First-principles data

DFT (PBE) run on Rb3AuTe2 [R-3c] finished: density = 4.11 g/cm³, cohesive energy = 2.59 eV/atom